Computed values

Crystal; Symmetry; Case; Functional; Remark; Result
La3Rh2CuIn3; P31m; neutral In-on-La antisite, 27-atom cell; DFT-PBEsol; -; density of states N(E) averaged over approximately EF ± 0.4 eV 0.619 states/eV per atom
Sr2Au4Ga3Al; P-4m2; -; r2SCAN+D4; -; density of states N(E) averaged over approximately EF ± 0.4 eV 0.417 states/eV per atom
Pt4Se5STe2; P1; -; rVV10; -; "density of states N(E) averaged over approximately EF ± 0.4 eV 0.320 states/eV per atom; energy relative to the composition-weighted average of Pt2Se3Te and Pt2S3Te in their Cm forms 5.567 meV per atom"
Hf3Zr3CN3; Cm; Bi dopant on a Hf site (Bi_Hf) (next to 3 N), substitution level 1/9; DFT-r2SCAN; -; density of states N(E) averaged over approximately EF ± 0.4 eV 0.386 states/eV per atom
LaCu2O4; I41/a; Ag substituting for Cu, 1 in 8; DFT-PBEsol; -; "density of states N(E) averaged over approximately EF ± 0.4 eV 0.396 states/eV per atom; spin polarization near EF 10.12 %; total spin moment ms of the cell 3.241 μB; highest spin magnetic moment among all atomic sites 0.288 μB"
ZrAuAl2; P4/mmm; -; DFT-r2SCAN; -; density of states N(E) averaged over approximately EF ± 0.4 eV 0.377 states/eV per atom
ZrGa2-type TiAl2; -; Mo dopant on an Al site (Mo_Al) (site 1 of 3), substitution level 1/24; DFT-PBEsol; -; density of states N(E) averaged over approximately EF ± 0.4 eV 0.535 states/eV per atom
Pt7Ag5; Pmm2; Zn dopant on a Pt site (Zn_Pt) (site 1 of 5), substitution level 1/21; DFT-PBEsol; -; density of states N(E) averaged over approximately EF ± 0.4 eV 0.685 states/eV per atom
LaFeO3; Imma; neutral Fe on the La site (Fe_La), 40-site supercell; BEEF-vdW; -; "density of states N(E) averaged over approximately EF ± 0.4 eV 0.598 states/eV per atom; spin polarization near EF -51.45 %; total spin moment ms of the cell 35.77 μB; highest spin magnetic moment among all atomic sites 3.850 μB"
Ca2Pt3PdGe4; P-4m2; neutral Ge-site vacancy (V_Ge) (site 1 of 3), 30-site supercell; DFT-HSE06; -; density of states N(E) averaged over approximately EF ± 0.4 eV 0.425 states/eV per atom
Zr5TiN6; P-3m1; -; DFT-r2SCAN; -; density of states N(E) averaged over approximately EF ± 0.4 eV 0.340 states/eV per atom
V6MnIn; Pm-3; Ti dopant on a Mn site (Ti_Mn), substitution level 1/4; SOGGA11; -; density of states N(E) averaged over approximately EF ± 0.4 eV 1.136 states/eV per atom
Y2Pt3ZnGa4; C222; Cu substituting for Pt (4-fold site), 1 in 9; optB88-vdW; -; density of states N(E) averaged over approximately EF ± 0.4 eV 0.508 states/eV per atom
RuB; P-6m2; Ni substituting for Ru, 1 in 18; r2SCAN+rVV10; -; density of states N(E) averaged over approximately EF ± 0.4 eV 0.325 states/eV per atom
TaPt6Ga; P4/mmm; Mo dopant on a Ta site (Mo_Ta), substitution level 1/4; DFT-PBEsol; -; "density of states N(E) averaged over approximately EF ± 0.4 eV 0.485 states/eV per atom; spin polarization near EF 10.05 %; total spin moment ms of the cell 1.094 μB; highest spin magnetic moment among all atomic sites 0.663 μB"
RuRh2NiAl4; P4mm; -; r2SCAN-L; -; density of states N(E) averaged over approximately EF ± 0.4 eV 0.308 states/eV per atom
MoPAs; C2/m; neutral Mo on the As site (Mo_As), 36-site supercell; DFT-PBEsol; -; density of states N(E) averaged over approximately EF ± 0.4 eV 0.406 states/eV per atom
Zr2Nb2CN; P4mm; neutral C on the N site (C_N), 24-site supercell; WC; -; density of states N(E) averaged over approximately EF ± 0.4 eV 0.720 states/eV per atom
BaCaZnIn; F-43m; Zr dopant on a Ca site (Zr_Ca), substitution level 1/8; DFT-PBEsol; doubtful; density of states N(E) averaged over approximately EF ± 0.4 eV 0.727 states/eV per atom
Cu6SnO8; Fm-3m; -; DFT-r2SCAN; -; density of states N(E) averaged over approximately EF ± 0.4 eV 0.431 states/eV per atom
Mg14AlSn; P312; neutral Mg-site vacancy (V_Mg) (next to 1 Al, 10 Mg and 1 Sn), 48-site supercell; DFT-r2SCAN; -; density of states N(E) averaged over approximately EF ± 0.4 eV 0.415 states/eV per atom
Pt7Sb; Fm-3m; In dopant on a Sb site (In_Sb), x_In = 12.5%; DFT-PBEsol; -; density of states N(E) averaged over approximately EF ± 0.4 eV 1.031 states/eV per atom
Sc6Te2Se; C2/m; -; DFT-PBEsol; -; density of states N(E) averaged over approximately EF ± 0.4 eV 0.865 states/eV per atom
L12 TiAl3; Pm-3m; -; DFT-r2SCAN; -; density of states N(E) averaged over approximately EF ± 0.4 eV 0.531 states/eV per atom
Ti3MoSi4; Pmmm; neutral C interstitial, 32-atom cell; DFT-r2SCAN; -; density of states N(E) averaged over approximately EF ± 0.4 eV 0.546 states/eV per atom
CsNaLaRuO6; F-43m; -; DFT-r2SCAN; -; "density of states N(E) averaged over approximately EF ± 0.4 eV 0.519 states/eV per atom; energy relative to the composition-weighted average of Cs2LaRuO6 and Na2LaRuO6 in their Fm-3m forms 7.166 meV per atom"
AuAg8In3; P3m1; -; DFT-HSE06; doubtful; density of states N(E) averaged over approximately EF ± 0.4 eV 0.201 states/eV per atom
Y3Pt2Zn9; C2/m; neutral Pt-on-Zn antisite (5-fold site), 28-atom cell; DFT-HSE06; -; density of states N(E) averaged over approximately EF ± 0.4 eV 0.390 states/eV per atom
Ta2Si; I4/mcm; Rh substituting for Si, 1 in 8; DFT-PBEsol; -; density of states N(E) averaged over approximately EF ± 0.4 eV 0.600 states/eV per atom
Ru3Rh4Co7; P3m1; Mn dopant on a Co site (Mn_Co) (site 1 of 7), x_Mn = 14.3%; DFT-PBEsol; -; "density of states N(E) averaged over approximately EF ± 0.4 eV 1.209 states/eV per atom; spin polarization near EF -3.62 %; total spin moment ms of the cell 7.601 μB; highest spin magnetic moment among all atomic sites 1.685 μB"
WFeIr6; P4/mmm; -; HSEsol; -; "density of states N(E) averaged over approximately EF ± 0.4 eV 0.421 states/eV per atom; highest spin magnetic moment among all atomic sites 3.716 μB"
La9Co2Sn3; P-3m1; neutral La-site vacancy (V_La) (13-fold site), 28-site supercell; DFT (LDA); -; density of states N(E) averaged over approximately EF ± 0.4 eV 0.880 states/eV per atom